First-principles data

Q: What does ωB97M(2)//ωB97M-V give for the gas-phase reaction Cu(hfac)(vtms) + H2 → CuH(vtms) + Hhfac (hfac: hexafluoroacetylacetonato, vtms: vinyltrimethylsilane) (remark: not checked against measurements; the saddle lies below the separated products; oxidative addition wasn't searched)?
A: The single-step enthalpy barrier at 298 K from separated reactants is 125.2 kJ mol⁻¹.

Task: estimate the harmonic transition-state theory on rev-vdW-DF2 result for the elementary step NH3* + Br* → NH2* + HBr* on C49-phase TiSi2(021) with Si termination (axis order a < c < b) (remark: this method missed its lab check on barriers).
Answer: log10 k_fwd (s⁻¹ per site, unit coverages) at 200 °C 2.8, log10 k_fwd (s⁻¹ per site, unit coverages) at 300 °C 4.6, log10 k_fwd (s⁻¹ per site, unit coverages) at 400 °C 5.9 and log10 of the reverse rate coefficient in s⁻¹ per surface site at 300 °C, for unit coverages of the reacting species 8.9

Q: What does scalar-relativistic PBE0 give for a single gas-phase pair of neutral He and Ni atoms (lowest-energy electronic solution found, vs. two non-interacting atoms) (remark: not checked against measurements)?
A: The interaction potential at an internuclear distance of 0.6 Å is 65.91 eV, the interaction potential at an internuclear distance of 0.7 Å is 38.25 eV, the interaction potential at an internuclear distance of 0.8 Å is 22.25 eV, the interaction potential at an internuclear distance of 0.9 Å is 12.86 eV, the interaction potential at an internuclear distance of 1 Å is 7.423 eV and the interaction potential at an internuclear distance of 1.1 Å is 4.362 eV.

Q: What does harmonic transition-state theory on rev-vdW-DF2 give for the dissociation of adsorbed AlH3Cl into adsorbed AlH2Cl and H on the Al/Ir-terminated IrAl(110) surface (remark: this method missed its lab check on barriers; a bond is so stretched that an adsorbate may be little more than its pieces; the barrier may be too low, as DFT didn't follow the whole path)?
A: The log10 of the forward rate coefficient in s⁻¹ at 200 °C is 11.2, the log10 of the forward rate coefficient in s⁻¹ at 300 °C is 11.5, the log10 of the forward rate coefficient in s⁻¹ at 400 °C is 11.8 and the log10 of the reverse rate coefficient in s⁻¹ per surface site at 300 °C, for unit coverages of the reacting species is 5.2.

Q: What does r2SCAN+rVV10 give for a substitutional Nb impurity at the Ge site in alpha-GeTe (space group R3m)?
A: The Bader charge on Nb for defect charge state q = +2 is 1.30 e, the Bader charge on Nb for defect charge state q = +1 is 1.18 e and the Bader charge on Nb for defect charge state q = 0 is 1.02 e.

Q: What does PBEsol ΔSCF on r2SCAN+rVV10 geometries give for a Cl atom (bonded to Ti, and to Ru of the surface; one of 2 alike) of intact adsorbed TiCl4 on (2×2)-O/Ru(0001) (0.25 ML, hcp hollow) (coverage = 0.99/nm2) (remark: its lab check passed, but had no case like this; partly dissociated, with a bond stretched by over 18%; at best metastable, as a reacted form is lower; a bond of the surface opens)?
A: The BE(Cl 2p3/2) relative to the Fermi edge with single-line experimental calibration is 198.31 eV.

Task: estimate the rev-vdW-DF2 on r2SCAN+rVV10 geometries result for isolated Hf atom on a suspended pristine 1T-ZrS2 monolayer (remark: not checked against measurements).
Answer: trans-sheet penetration energy barrier measured from the as-landed position 2.01 eV

Task: estimate the RPBE on rescaled rev-vdW-DF2 geometries result for O in place of one Sc atom in the top plane of the Sc-terminated ScSi(010) surface (axes c < a < b, O relaxes off the site) (remark: the same calculation in rev-vdW-DF2 missed its lab check on pure metals; run without spin, though it may be magnetic; metastable, as the impurity lies lower away from the site).
Answer: O-for-Sc substitutional energy with μ(O) = E(H2O, gas) − E(H2, gas) and μ(Sc) = E(solid Sc) per atom 1.42 eV and energy of segregation from the corresponding site 4.8 Å deep to this site (negative if favorable) -1.11 eV

Task: estimate the transition-state theory on optB88-vdW//r2SCAN+rVV10 result for RuO4 adsorbed on a full inhibitor layer of butyltrihydroxysilane (bound by Si(nBu)(OH)3 + H* → SiC4H11O2* + H2O; 2.8 per nm²) on amorphous SiO2 with 4.1×10¹⁴ OH/cm² (lateral cell area: 1.45 nm²) (remark: not checked against measurements; one patch of a glass that a learned potential made; the slab has a lower form; with estimated vibrations).
Answer: molecular desorption activation energy from the local Arrhenius slope at 250 °C 0.39 eV, lg(k_des/s⁻¹), molecular desorption, T = 150 °C 10.7, lg(k_des/s⁻¹), molecular desorption, T = 250 °C 11.6 and lg(k_des/s⁻¹), molecular desorption, T = 350 °C 12.2

Task: estimate the ωB97M-V//ωB97X-D3(BJ) result for gaseous Te(OiPr) (name: isopropoxotellurium) (remark: not checked against measurements).
Answer: adiabatic electron affinity 1.87 eV

Q: What does ωB97M-V//ωB97X-D3(BJ) give for the gas-phase dissociative ionization e⁻ + WF5(OSiMe3) → WF5⁺ + OSiMe3 + 2 e⁻ (remark: not checked against measurements)?
A: The reaction threshold energy from thermochemistry at 0 K is 13.73 eV.

Task: estimate the hybrid DFT (HSE06) result for an N DB with three Ga back bonds near the Al2O3/(0001) GaN interface (N-face GaN(000-1)/Al2O3, interface no. 2, 1.3 Å on the GaN side) (remark: one site in one model; this method failed its lab check on Si and SiC).
Answer: Fermi level position above the GaN VBM where the stable charge state changes between 0 and -1 1.35 eV

Task: estimate the CCSD(T) with measured sublimation enthalpies result for the reaction Ir(CH2CHCH2)(CO)3(g) + 1/2 H2(g) → Ir(s) + CH3CHCH2(g) + 3 CO(g).
Answer: ΔHr at 298 K 0.76 eV

Task: estimate the hybrid DFT (HSE06) result for Li on Hf's site in monoclinic HfO2 (space group P21/c) (net spin 2 μB at charge +1 and 1 μB at charge 0) (remark: the same atoms are lower as another defect; such energies were too low in their lab check).
Answer: photon energy of vertical emission on electron capture at charge +1, if radiative 3.62 eV

Task: estimate the PBEsol ΔSCF on r2SCAN+rVV10 geometries result for a surface Al atom (bonded to 3 O, and to Cl of the adsorbate; 0.3 Å above the adsorbate-free surface's top heavy atom) beside intact adsorbed BCl3 on clean (0001) face of Al2O3 in the alpha phase (coverage = 0.73/nm2) (remark: its lab check passed, but had no case like this; its calibration, in a metal, may not carry over; at best metastable, as a reacted form is lower; a bond of the surface opens).
Answer: EB(Al 2p3/2) (adsorbate-free surface E_vac = 0, calibrated to one experimental line) 78.82 eV

Task: estimate the r2SCAN+rVV10//rev-vdW-DF2 result for the (201) facet of AlCu (space group C2/m) (outer planes as cut: Cu2/Cu/AlCu/Al at depths of 0.0/0.1/0.7/0.8 Å, axes: 12.1 × 4.1 × 6.9 Å) (remark: not checked against measurements).
Answer: work function Φ 4.66 eV

Q: What does DFT (r2SCAN) give for O_i in low-density a-InGaZnO4 (ρ = 5.24 g/cm³) (at a site where it rests at charge 0 as a peroxide ion, with O bonded to Ga at 1.91 Å, Ga at 1.95 Å, and O bonded to In at 2.17 Å) (remark: a learned potential made the glass; not checked against measurements, and a related check on crystals missed; a single hole may be bound too weakly; one site in one model; a lower form of another sort isn't counted)?
A: The U_eff is -0.58 eV.

Task: estimate the PBEsol + spin-orbit coupling + Boltzmann transport result for Al-adsorbed bcc W(110), 1 Al atom per simulation cell (lateral cell area of 114 Å²) (remark: the same calculation in r2SCAN missed its lab check).
Answer: 1 − p, with p the Fuchs specularity parameter (0 for specular reflection) 0.365, ⟨Δρ·d⟩ per surface, average over current directions, thick film 5.76 μΩ cm nm, resistivity increase due to surface scattering times film thickness, per surface, for thick films carrying current along [001] 6.74 μΩ cm nm, resistivity increase due to surface scattering times film thickness, per surface, for thick films carrying current along [1-10] 4.78 μΩ cm nm, diffuse electron scattering cross section per defect 33.9 Å² and Δ(ρt) relative to the clean surface, per defect per nm² 5.34 μΩ cm nm

Task: estimate the PBEsol ΔSCF on r2SCAN geometries result for an O atom (bonded to 2 Zr at 2.05 to 2.10 Å and 1 Hf at 2.10 Å; 2.9 Å from the defect's centre; 3.6 Å into the orthorhombic Hf0.5Zr0.5O2 from the electrode's outer plane that the polarization points away from) at an O vacancy (1.3 Å outside the electrode's outer plane that the polarization points away from) in a stack of orthorhombic Hf0.5Zr0.5O2 sandwiched between two TiN(111) electrodes with 5.6 extra O/nm² (remark: atoms' shifts narrowly missed their lab check; one small model of the interface; the oxide has a head-to-head domain wall).
Answer: O 1s binding energy shift with respect to the same atom without the defect -0.09 eV, initial-state part of the defect-induced O 1s BE shift (same atom, with vs. without the defect) 0.06 eV and final-state relaxation contribution to the O 1s BE shift vs. the same atom with no defect -0.15 eV

Task: estimate the DFT (r2SCAN) result for vacancy-trapped phosphorus in Mo (space group Im-3m) (P coordinated by 14 Mo) (remark: rough, from a coarse k-mesh).
Answer: trace of the relaxation volume tensor -5.4 Å3

Q: What does PBEsol on r2SCAN+rVV10 geometries give for a freestanding (-101)-oriented monoclinic Hf0.5Zr0.5O2 (P21/c) thin film with a thickness of 8 cation layers (alternating Hf and Zr planes, 1 HCl adsorbed per 35 Å² cell on each surface) (remark: not checked against measurements; sensitive to the arrangement of H)?
A: The absolute difference in E_vac between the top and bottom surfaces is 0.00 eV.

Q: What does hybrid DFT (HSE06) give for interstitial N in zinc-blende GaSb (space group F-43m) (with the pure elements as reservoirs) (remark: an unsure finite-size correction; a lower state may be missing; not checked against measurements)?
A: The energy of defect formation with the Fermi level at the gap centre is 2.95 eV, the preferred defect charge q with the electron chemical potential at mid-gap is -1 e, the charge-state 0 formation energy (EF at the VB maximum) is 3.03 eV and the charge-state -1 formation energy (EF at the VB maximum) is 3.39 eV.

Q: What does ωB97X-D3(BJ) give for gaseous MoMeCl4⁻ (triplet, anion of: tetrachloro(methyl)molybdenum)?
A: The zero-point energy is 1.102 eV.

Task: estimate the DFT-PBEsol result for TiO2 crystallized in the anatase phase (coherently strained (112) film, biaxial ε∥ = +3%, C2/c symmetry) (remark: not checked against measurements).
Answer: strain energy relative to the unstrained cell 42.4 meV per formula unit and mean in-plane stress (positive for tension) 6.6 GPa

Task: estimate the ωB97M-V/SMD//B3LYP-D4 result for the first transition state in the aqueous cleavage of the Si-O bond of Si(OSiH3)2Cl-OSiH3 (a cluster model of SiO2) by acid hydrolysis with H3O⁺ (3 further explicit waters, etchant at 1 mol/L, associative path; at this point: Si-O forms).
Answer: WBI(Si–O_leaving) 0.71, partial charge on the central Si from IAO population analysis 1.76 e, intrinsic atomic orbital (IAO) charge of the departing oxygen -0.99 e and Wiberg bond index of the forming Si–O bond 0.20

Q: What does DFT (r2SCAN) give for V_Si near the SiO2/Si(001) interface, model 3 (depth 8.8 Å in Si (interface 2), site coordinated by 4 Si) (remark: one site in one model; one charge is only metastable; the same calculation in HSE06 missed its lab check)?
A: The ε(+2/+1) − E_VBM, Si is -0.31 eV and the ε(+1/0) − E_VBM, Si is -0.06 eV.

Task: estimate the ωB97M-V//ωB97X-D3(BJ) result for the gas-phase addition Mo((CH3)3CN)2(N(CH3)2)2 + NH3 → Mo((CH3)3CNH)((CH3)3CN)(N(CH3)2)2(NH2).
Answer: Eckart tunnelling factor κ at 100 °C for the highest TS 4.6, Eckart tunnelling factor κ at 200 °C for the highest TS 2.4, Eckart tunnelling factor κ at 300 °C for the highest TS 1.8 and Eckart tunnelling factor κ at 400 °C for the highest TS 1.5

Q: What does DFT (r2SCAN) give for a free-standing 0.22 nm thick (111) film of Rh (space group Fm-3m) (1 atomic layer, 300 K, current along [10-1]) (remark: not checked against measurements; magnetic here, unlike the bulk, perhaps spuriously)?
A: The ballistic conductance per width G/W at -0.2 eV relative to the Fermi level is 9.12 G₀/nm, the ballistic conductance per width G/W at -0.1 eV relative to the Fermi level is 9.14 G₀/nm, the ballistic conductance per width G/W at +0.1 eV relative to the Fermi level is 9.26 G₀/nm and the ballistic conductance per width G/W at +0.2 eV relative to the Fermi level is 9.11 G₀/nm.

Q: What does PBE0-D3(BJ)/SMD//B3LYP-D4 give for the conversion of HF + Si(OH)3(OSi(OH)3) to SiF(OH)3 + Si(OH)4 in water (1 M undissociated species in pure water, implicit solvent only) (remark: checked against only a few measurements; the continuum hydrates HF too weakly)?
A: The reaction free energy at 25 °C is -32.7 kJ mol⁻¹.

Task: estimate the HSE06-D3//r2SCAN+rVV10 result for atomic O adsorbed on diamond(100)-(2×1), with one H on each dimer atom (coverage 0.99 per nm², reacted: OH (with H from the surface, on C)) (remark: not checked against measurements).
Answer: adsorption energy with surface reaction, referenced to the gas-phase molecule (exothermic negative) -4.43 eV and reactive adsorption energy (against half a free O2 molecule) -1.71 eV

Q: What does harmonic transition-state theory on RPBE//rev-vdW-DF2 give for CH3C(CH3)O(ads) → CH3CCH3(ads) + O(ads) on Al-terminated γ-TiAl(110)?
A: The log10 of the forward rate coefficient in s⁻¹ at 200 °C is 12.5, the log10 of the forward rate coefficient in s⁻¹ at 300 °C is 12.7, the log10 of the forward rate coefficient in s⁻¹ at 400 °C is 12.8 and the log10 of the reaction probability per gas-surface collision at 300 °C is -3.6.

Task: estimate the scalar-relativistic LDA result for an isolated pair of neutral Nb and In atoms (lowest electronic state found, relative to the separate atoms) (remark: not checked against measurements).
Answer: interaction potential at an internuclear distance of 0.8 Å 576.9 eV, interaction potential at an internuclear distance of 0.9 Å 351.2 eV, interaction potential at an internuclear distance of 1 Å 222.5 eV, interaction potential at an internuclear distance of 1.1 Å 145.4 eV, interaction potential at an internuclear distance of 1.2 Å 96.69 eV and interaction potential at an internuclear distance of 1.3 Å 64.47 eV